Computed values

PdY2Se in R-3m
functional: r²SCAN+rVV10, from the Fermi surface
average plasma frequency: 3.29 eV

Sn2Au2Ba in P4/nmm
functional: r²SCAN+rVV10, from the Fermi surface
average plasma frequency: 4.99 eV

Sn3InTe4 in P4/mmm
functional: r²SCAN+rVV10, from the Fermi surface
average plasma frequency: 2.58 eV

Hg6LaCa in P-6m2
functional: r²SCAN, from the Fermi surface
average plasma frequency: 4.48 eV

CdAg4Sr in Cmmm
functional: r²SCAN, from the Fermi surface
average plasma frequency: 6.19 eV

Co2BiO6 in P-31m
functional: r²SCAN, from the Fermi surface
average plasma frequency: 2.09 eV

Sn4Se4Br in I4/m
functional: r²SCAN+rVV10, from the Fermi surface
average plasma frequency: 3.02 eV

ZnPd5P in P4/mmm
functional: r²SCAN, from the Fermi surface
average plasma frequency: 4.70 eV